DFT results

Within DD-PBE0 on HSE06 geometries, the magnesium-carbon pair (Mg$_\text{Hf}$–C$_\text{O}$) in monoclinic HfO$_2$ in P2$_1$/c, No. 14 (S = 1/2 center of charge -1 and roughly C1 symmetry, on the O site coordinated by 3 Hf at 2.08 Å on average) (remark: this charge is never the stable one) is found to have a spin population summed over all C atoms of 0.64 electrons, a spin population summed over all Hf atoms of 0.10 electrons, a spin population summed over all Mg atoms of 0.01 electrons and a spin population summed over all O atoms of 0.25 electrons.

An ordered alloy with Si substituting for 1 of 16 Ge atoms in Ge in Fd-3m, No. 227 (electrically neutral R3m cell of Ge$_{15}$Si, tensile test along [111], fully relaxed apart from the imposed strain) was studied in r2SCAN meta-GGA, where its volume strain ε$_V$ in tension at ε = 15% equals 12.2 %, its volume strain ε$_V$ in tension at ε = 17.5% equals 14.2 % and its volume strain ε$_V$ in tension at ε = 20% equals 16.4 %.

an unsupported 8-cation-layer (011) slab cleaved from ferroelectric o-Hf$_{0.5}$Zr$_{0.5}$O$_2$ (Pca21) (P ∥ c, alternating Hf/Zr planes, 1×2 cell, 3 OH⁻ (+ face) and 3 H⁺ (− face) adsorbed per 75 Å²) was studied in r2SCAN+rVV10 (remark: not checked against measurements; the bare film is only metastable; it may have no barrier to the lower form; sensitive to the arrangement of H; only metastable), where its ΔIP vs. bare film (bulk VBM reference, mean of both surfaces) equals 0.38 eV.

Within r2SCAN meta-GGA, a Zn atom (bonded to 4 O; 3.47 Å from the defect) at interstitial H (charge -1; as H on metal; nearest metals Zn at 1.7 Å, In at 1.9 Å, In at 2.8 Å, Zn at 2.8 Å and Zn at 2.9 Å) in amorphous oxide of In and Zn in the atomic ratio 1:5 (remark: not checked against measurements; a learned potential made the glass; usually not the lowest form at this charge; without the cell's charged background, about 0.2 eV higher per unit of positive charge; with the core hole its sign may differ) is found to have an initial-state zinc 1s core-electron binding energy minus its mean value in the film without defects of 0.13 eV and an initial-state ΔBE(Zn 1s) vs. the same atom without the defect of -0.11 eV.

Within r2SCAN meta-GGA, an O-vacancy defect with 2 added F near the interface of amorphous HfO$_2$ on amorphous SiO$_2$, model 2 (depth in a-HfO$_2$ = 1.0 Å, relative to interface 1) (remark: one site in one model; a lower structure may be missing; not checked against measurements) is found to have a DFT reaction energy of passivation against F$_2$ molecules, E$_F$ at mid-gap in amorphous HfO$_2$ (negative values exothermic) of -9.59 eV and a passivation reaction energy (negative if exothermic) from 2 HF, releasing H$_2$, Fermi level at mid-gap of amorphous HfO$_2$ of -3.96 eV.

the reaction 5 MoCl5(g) + 37/4 SiH2Cl2(g) → Mo5Si3(s) + 25/4 SiCl4(g) + 37/2 HCl(g) was studied in RPBE//rev-vdW-DF2 (remark: this method missed its lab check, putting depositions too far uphill), where its reaction energy from total electronic energies equals -4.65 eV, its ΔG at 200 °C with each gas at 1 bar equals -10.10 eV, its ΔG at 300 °C with each gas at 1 bar equals -11.16 eV and its ΔG at 400 °C with each gas at 1 bar equals -12.22 eV.

an added yttrium atom in amorphous silicon oxycarbide with 9% C and no H (for q = 0, averaged over cells with only the lowest-energy site of each counted) was studied in DD-PBE0 on r2SCAN geometries (remark: not checked against measurements; the glass is a bond-switching model), where its solution energy relative to a free Y atom equals -4.41 eV.

Within DFT (PBEsol), cation-deficient wurtzite AlN with 2.08% of cation sites vacant to compensate Zr on 6.25% of cation sites (biaxially strained (+2%) (0001) film, single Al$_{44}$Zr$_3$N$_{48}$ SQS, coherent polarization reversal through the layered hexagonal phase) (remark: not checked against measurements) is found to have a switching barrier E$_b$ of 168.7 meV per formula unit, an E$_{reversed}$ − E$_{initial}$ (dopants fixed in place) of 0.1 meV per formula unit and a half of the polarisation reversal 2P_s along the c-axis of 113.2 μC/cm².

an F-decorated N dangling bond with two Si neighbours near the interface of Si$_3$N$_4$ on the polar surfaces of GaN (5.4 Å inside the a-Si$_3$N$_4$ layer, measured from interface 1 with the Ga-face (0001) of GaN) was studied in HSE06 hybrid DFT (remark: one site in one model; the passivant doesn't stay bonded at the defect; the defect moves or rebonds away from this site), where its integrated spin density in charge state -1 equals 1 μB, its F–Si bond length, the shortest bond of the F atom, in charge state -1 equals 1.597 Å, its IAO charge of the F atom, charge state -1 equals -0.53 e and its peak single-atom spin from Hirshfeld population analysis, on N, in the -1 charge state equals 0.64 μB.

Within r2SCAN meta-GGA, gold diffusing by the vacancy mechanism in Os in P6$_3$/mmc, No. 194 (substitutional on the Os site, paired with V_Os) (remark: not checked against measurements) is found to have an E$_m$ in the (001) plane of 3.22 eV, an upper bound on the migration barrier for three-dimensional diffusion of 3.42 eV, an E$_{saddle}$,max (solute hops) − E$_{min}$ (solute–vacancy pair) of 1.79 eV and a binding energy of the solute–vacancy pair (positive values mean binding) of 0.65 eV.

The copper-zinc pair (Cu$_\text{i}$–Zn$_\text{Al}$) in sapphire (Al$_2$O$_3$) (charge-state-specific ground-state geometry) was studied in HSE06 hybrid DFT (remark: not checked against measurements), where its (+1/0) defect level above the top of the valence band equals 3.21 eV, its rate of change with pressure of E$_T$ − E$_V$ for the (+1/0) level equals 5 meV/GPa and its ∂(E$_{CBM}$ − ε(+1/0))/∂P equals 46 meV/GPa.

A Cl atom (in C3H9ClSbSeSi; bonded to Sb) of the adsorbed product of the step O-SbCl2* + Se(SiMe3)2 → O-SbCl(Se(SiMe3))* + SiMe3Cl (earlier: SbCl3 binds at O-H and loses Cl as HCl) on (101)-oriented α-cristobalite SiO$_2$ with a single-silanol surface concentration of 4.9 × 10¹⁴ cm⁻² (surface concentration Γ = 0.61 nm⁻²) was studied in r2SCAN on r2SCAN+rVV10 geometries (remark: the product may have lower forms), where its Q$_{Bader}$ of Cl (ground state) equals -0.61 e.

Within r2SCAN meta-GGA, an O atom (bonded to 1 In and 1 Ga; to 2 In and 1 Ga without the defect; 1.60 Å from the defect) at interstitial H (charge -1; as a hydroxyl; nearest metals Ga at 2.3 Å, Ga at 2.5 Å, In at 2.6 Å, In at 3.1 Å and In at 3.2 Å) in In-Ga-Zn oxide (amorphous, 3:2:1 metal atomic ratio) (remark: not checked against measurements; a learned potential made the glass; metals trap two of the electrons, and in HSE06 such forms are almost never as stable as charge +1; includes a lasting rearrangement of the glass; without the cell's charged background, about 0.2 eV higher per unit of positive charge; with the core hole its sign may differ) is found to have an initial-state oxygen 1s core-electron binding energy minus its mean value in the film without defects of -0.38 eV and an initial-state ΔBE(O 1s) vs. the same atom without the defect of -0.65 eV.

The band of the antisymmetric deformation of CH3 bonded to three Ru (2 modes per cell) at the reacting site after the step SiMe3* → SiMe2* + Me* (earlier: SiMe3(NMe2) dissociates at its bond to NMe2) on pristine Ru(0001) slab (in-plane cell area of 1.0 nm²) was studied in DFT (PBEsol) (remark: such values missed their lab check in r2SCAN+rVV10; the product may have lower forms), where its mean harmonic wavenumber weighted by IR intensity equals 1221 cm^-1.

Within PBEsol on r2SCAN geometries, magnesium diffusing by the vacancy mechanism in NbC in Fm-3m, No. 225 (substitutional on the Nb site, paired with V_Nb) (remark: not checked against measurements; the ideal crystal is unstable in this method) is found to have a binding energy of the solute–vacancy pair (positive values mean binding) of -0.09 eV.

Within PW6B95-D3(BJ)//ωB97X-D3(BJ) (ωB97X-V for some structures), the gas-phase oxidative addition Ru(C6H6) + SiHCl3 → RuH(SiCl3)(C6H6) (remark: the same calculation in ωB97M-V missed its lab check on transition metals' reaction enthalpies; an atom bridges the metal and another atom in the product) is found to have a reaction enthalpy ΔH$_r$ (298 K) of -245.5 kJ/mol.

Within r2SCAN+rVV10 + harmonic transition-state theory on rescaled rev-vdW-DF2 geometries and vibrations, outward diffusion of C at the Si/Ti-terminated C54-TiSi$_2$(131) surface (axes a < b < c, 1.4 C atoms/nm², from its most stable site 2.15 to 4.3 Å deep to that up to 2.15 Å deep) (remark: not checked against measurements) is found to have a common logarithm of the first-order rate constant (s⁻¹) at 200 °C of 6.6, a common logarithm of the first-order rate constant (s⁻¹) at 300 °C of 7.7 and a common logarithm of the first-order rate constant (s⁻¹) at 400 °C of 8.5.

Within B3LYP-D4/C-PCM, the third intermediate in the aqueous cleavage of the Si-Si bond of SiH3-SiH3 (a cluster model of silicon) by F⁻ (6 further explicit waters, etchant at 1 mol/L, associative path; at this point: with the bond broken and a new group on the center) is found to have a Si(central)–Si(leaving) bond length of 6.334 Å.

Within HSE06 on r2SCAN geometries, a Zn atom (bonded to 4 O; 3.58 Å from the defect) at an O vacancy (charge 0; the missing O was bonded to 2 In and 1 Ga; nearest metals In at 1.5 Å, In at 2.0 Å, Ga at 2.1 Å, Ga at 3.2 Å and Zn at 3.4 Å) in amorphous In-Ga-Zn oxide (In:Ga:Zn = 2:1:2) (remark: such values missed their lab check; a learned potential made the glass) is found to have a C_Q (e²qQ/h) of ⁶⁷Zn of -22.2 MHz.

Within LDA on r2SCAN+rVV10 geometries, a free-standing (101) film of 6 cation layers cut from tetragonal (P42/nmc) Hf0.5Zr0.5O2 (indexed on a 3.6 × 3.6 × 5.2 Å cell, Hf and Zr in alternate planes, bare, doped with 2 Nd for Hf and 1 O vacancy per 45 Å² cell, dopants in the second cation layer) (remark: not checked against measurements; the doped film is only metastable) is found to have a neodymium dissolution energy (hexagonal Nd$_2$O$_3$ in, monoclinic HfO$_2$ out) of -0.667 eV per Nd and a doping-induced change in the vacuum level difference (dopant-side surface minus opposite surface) of -1.19 eV.

the aqueous reaction Si(NH2)2(NHSiH3)2 + H2O2 → SiH3(NH2) + Si(NH2)2(OOH)(NHSiH3) (undissociated molecules at 1 mol/L in pure water, no explicit solvent) was studied in LC-ωPBE-D3(BJ)/SMD//B3LYP-D4 (remark: checked against only a few measurements), where its Gibbs free energy of reaction at 25 °C equals -18.2 kJ/mol.

the Σ3 (11 11 -1)/(115)[1-10] asymmetric tilt grain boundary in fcc Ir was studied in r2SCAN meta-GGA (remark: this method missed its lab check), where its GBE (grain boundary energy) equals 1.186 J/m^2.

Tc on Zr's site in monoclinic ZrO2 in P21/c (net spin 1 μB at charge -4 and 0 μB at charge -5) was studied in DD-r2SCAN (remark: one charge is never the lowest (negative U); such values missed their lab check), where its E$_{rel}$ (q = -4, from the q = -5 geometry) equals 0.85 eV, its mean number of phonons emitted (Huang–Rhys factor) on relaxing in charge state -4 from the charge -5 geometry equals 20, its ħω_eff, charge state q = -4, along the -4/-5 configuration coordinate equals 35 meV, its E$_{rel}$ (q = -5, from the q = -4 geometry) equals 0.79 eV, its mean number of phonons emitted (Huang–Rhys factor) on relaxing in charge state -5 from the charge -4 geometry equals 18 and its ħω_eff, charge state q = -5, along the -4/-5 configuration coordinate equals 34 meV.

H_i in a-Ga-Sn-O (Ga:Sn = 1:1) (charge +1 (hydroxyl), O–Ga bond lengths 1.92 and 1.93 Å, H to next O 1.7 Å) was studied in r2SCAN meta-GGA (remark: a learned potential made the glass; this method's wavenumbers just missed their lab check), where its harmonic wavenumber of the O–H stretching mode equals 3473 cm^-1, its O-H bond length equals 0.978 Å and its net atomic charge of H from Bader analysis equals 0.62 e.

An O atom (bonded to 4 Zn; 2.65 Å from the defect) at an O vacancy (charge +2; the missing O was bonded to 2 In and 2 Zn; nearest metals In at 2.4 Å, In at 2.4 Å, Zn at 2.5 Å, Zn at 2.5 Å and Zn at 2.8 Å) in amorphous oxide of In and Zn in the atomic ratio 1:2 was studied in HSE06 on r2SCAN geometries (remark: such values missed their lab check; a learned potential made the glass; includes a lasting rearrangement of the glass), where its ¹⁷O quadrupole coupling constant (C_Q) equals -1.41 MHz.

gaseous Ru(NH2NH)Cl3 was studied in ωB97M-V//ωB97X-D3(BJ), where its ground-state spin multiplicity equals 3.

Within r2SCAN meta-GGA, the recoil ejection of MoS from the surface of initially bare Mo(110), then modified (added S: 7.2 per nm²) (kick along the outward normal to the group MoS as a whole with ligands that it shared with its neighbours, which has 10 Mo-Mo, 1 Mo-S and 3 S-Mo bonds to the surface and whose Mo lies 1.72 Å below the highest atom, 0.84 nm² cell at 0 K) is found to have an avg. Bader charge (bonded Mo neighbors, pre-kick) of 0.21 e and an avg. Bader charge (bonded S neighbors, pre-kick) of -0.69 e.

A surface O atom (bonded to 3 La, and to Al of the adsorbate; 0.7 Å below the adsorbate-free surface's top heavy atom) beside the adsorbed product of the step O-AlMe(OiPr)* + H2O → O-Al(OH)(OiPr)* + CH4 (earlier: AlMe2(OiPr) monomer binds at O-H and loses Me as CH4) on hydroxylated hexagonal La2O3(0001), with 10.0 OH per nm² (coverage 0.83 per nm²) was studied in HSE06 ΔSCF on r2SCAN+rVV10 geometries (remark: its lab check passed, but had no case like this; one of several forms of this termination; the surface is metastable, as it has a lower form; the substrate's O line converged slowly; the product may have lower forms; a little less sure, as it converged slowly), where its O 1s relative binding energy (substrate line set to zero) equals 0.91 eV.

Within HSE06 hybrid DFT, interstitial oxygen near the interface of SiO$_2$ on Si$_3$N$_4$ (within amorphous Si$_3$N$_4$, 1.5 Å off interface 2, attached to 3 Si in charge state q = +2, to 2 Si in charge state q = -2) (remark: one site in one model; a metastable level; the defect moves or rebonds away from this site; its depth differs with its charge; this method missed its lab check) is found to have a Fermi level above the amorphous Si$_3$N$_4$ VBM at which charge states 0 and -1 have equal formation energy of 2.35 eV, a CTL (0/-1) depth below the a-Si$_3$N$_4$ CBM of 2.10 eV, a Fermi level above the amorphous SiO$_2$ VBM at which charge states 0 and -1 have equal formation energy of 4.68 eV, a CTL (0/-1) depth below the a-SiO$_2$ CBM of 2.79 eV, a Fermi level above the amorphous Si$_3$N$_4$ VBM at which charge states -1 and -2 have equal formation energy of 1.65 eV and a CTL (-1/-2) depth below the a-Si$_3$N$_4$ CBM of 2.80 eV.

the reactant complex (RC) for the ligand-exchange reaction Pt(CH$_2$CHCH$_2$)$_2$ + Ga(CH$_3$)$_3$ → Pt(CH$_2$CHCH$_2$)(CH$_3$) + Ga(CH$_2$CHCH$_2$)(CH$_3$)$_2$ in the gas phase (calculated as a singlet) was studied in ωB97X-D3(BJ), where its Pt–C separation for the bond that undergoes scission in the reaction equals 2.13 Å, its Mayer bond order for the platinum–carbon bond that undergoes cleavage in the reaction equals 1.79, its Ga–C separation for the bond that undergoes scission in the reaction equals 1.99 Å, its Mayer bond order for the gallium–carbon bond that undergoes cleavage in the reaction equals 1.01, its distance between the Pt and C atoms that become bonded in the reaction equals 3.26 Å and its Mayer bond order (MBO) of the Pt–C bond created during the reaction equals 0.04.

Si-O scission by HF(aq) + H$_3$O⁺(aq) in SiF$_3$-OAl(OH)$_2$(H$_2$O) (Al silicate cluster) (explicit solvation by 3 extra waters, 1 molar etchant in preassociated form, associative channel) was studied in ωB97M-V/SMD//B3LYP-D4 (remark: this method missed its lab check; includes the metal's uptake of water; the metal may hold too few waters; forms with a further bridge, which can be much lower, were left out), where its ΔE$_{elec}$ of the adduct intermediate Int3 vs. separated reactants equals -169.5 kJ/mol, its E(TS4) − E(separated reactants), 2 H transfers equals -152.4 kJ/mol, its electronic energy of the adduct formed as the fourth intermediate, taking the reactants at infinite separation as zero equals -178.9 kJ/mol, its TS5 electronic energy for the Si–O scission step referenced to the reactants at infinite separation equals -124.2 kJ/mol and its ΔE$_{elec}$ of the product complex vs. separated reactants equals -147.2 kJ/mol.

The chlorine-beryllium pair (Cl$_\text{C}$–Be$_\text{Si}$) in 4H-SiC (4H polytype, charge 0, spin 1/2, on the hexagonal site of C and the quasi-cubic site of Si, about C1 symmetry, nucleus: C with 4 Si at 1.83 to 1.90 Å, 1.83 Å from the atom with the most spin, the lower in isotropic coupling's size of 2 such) was studied in PBEsol on HSE06 geometries, where its isotropic ¹³C hyperfine coupling constant equals 22.1 MHz, its ¹³C anisotropic hyperfine parameter b (A∥ = a + 2b) equals 1.98 MHz and its net spin within the atom's Voronoi cell equals 0.029 electrons.